CCSD(T)//ωB97X-D3(BJ) predicts that the gas-phase protolysis TiF4 + HCOOH → Ti(HCOO)F3 + HF (remark: the same calculation in ωB97M-V missed its lab check on transition metals' reaction enthalpies) has a Δ_rH(298 K) of 24.5 kJ mol⁻¹.
r2SCAN-D4//ωB97X-D3(BJ) predicts that the gas-phase oxidative addition CoCl2 + HCl → CoHCl3 (remark: the same calculation in ωB97M-V missed its lab check on transition metals' reaction enthalpies; spin-contaminated; a species has a lower, rearranged form) has a Δ_rH(298 K) of 95.7 kJ mol⁻¹.
ωB97M-V//ωB97X-D3(BJ) gives the gas-phase insertion WH2Cp2 + SiCl2 → WH(SiHCl2)Cp2 (remark: this method missed its lab check on transition metals' reaction enthalpies) a Δ_rH(298 K) of -205.6 kJ mol⁻¹, a ΔG_r at 1 bar and 100 °C of -140.3 kJ mol⁻¹, a ΔG_r at 1 bar and 200 °C of -122.1 kJ mol⁻¹, a ΔG_r at 1 bar and 300 °C of -103.9 kJ mol⁻¹ and a ΔG_r at 1 bar and 400 °C of -85.8 kJ mol⁻¹.
rev-vdW-DF2//PBE0-D3(BJ) predicts that the gas-phase reaction CH3CH(OH)CH2NCH2 → CH2CHCH2NCH2 + H2O (remark: not checked against measurements) has a Δ_rH(298 K) of 70.0 kJ mol⁻¹.
ωB97M-V//ωB97X-D3(BJ) predicts that the silyl-transfer reaction MoO₂F₂ + SiH₂Cl₂ → MoO₂(SiHCl₂)F + HF in the gas phase (remark: not checked against measurements; a species has a lower, rearranged form) has a Δ_rH(298 K) of 115.9 kJ mol⁻¹, a ΔG_r at 1 bar and 100 °C of 119.9 kJ mol⁻¹, a ΔG_r at 1 bar and 200 °C of 121.8 kJ mol⁻¹, a ΔG_r at 1 bar and 300 °C of 123.7 kJ mol⁻¹ and a ΔG_r at 1 bar and 400 °C of 125.7 kJ mol⁻¹.
ωB97M-V//PBE0-D3(BJ) gives the gas-phase reaction Mo(acac)3 → Mo(acac)2(CH3) + CH3C(O)CHCO (acac: acetylacetonate) (remark: not checked against measurements) a Δ_rH(298 K) of 312.7 kJ mol⁻¹.
PBE0-D3(BJ)//ωB97X-D3(BJ) predicts that the gas-phase reaction H2O + Si(OCH3)(OSiH3)3 → CH3OH + Si(OH)(OSiH3)3 (second reactant: a molecular model of a methoxy group; surface modeled: silica) (remark: not checked against measurements) has a Δ_rH(298 K) of 4.8 kJ mol⁻¹.
PW6B95-D3(BJ)//ωB97X-D3(BJ) predicts that the gas-phase ligand exchange Pt(MeCp)(CH3)3 + AlI3 → Pt(MeCp)(CH3)2I + Al(CH3)I2 (remark: not checked against measurements) has a Δ_rH(298 K) of 11.2 kJ mol⁻¹.